With HSE, we obtain for orthorhombic NbKO3 (+1.2% biaxial strain in the (001) plane) a calculated minimum vertical band gap of 4.311 eV.
Calculations on In2GaAlP4 [Cm] (-2.4% biaxial strain in the (100) plane) with M06 yield a calculated minimum vertical band gap of 2.318 eV.
Calculations on SnRb2H6 [Fm-3m, no. 225] with MGGAC yield a calculated minimum vertical band gap of 2.899 eV.
Calculations on SnZnS2 [R3m] (+1.5% biaxial strain in the (0001) plane, other dimensions held) with MGGAC yield a calculated minimum vertical band gap of 1.747 eV.